Formula & Symmetry & Case & Theory & Result \\
\hline
Cd3SSeTe & P3m1 & - & r²SCAN0 & computed band gap 1.7 eV \\
Al2PAs & P3m1 & -4.5% biaxial strain in the (11-20) plane & SevenNet-0 (machine-learned potential) & energy relative to the unstrained cell 36.02 meV/atom; mean in-plane stress, positive in tension -5.646 GPa \\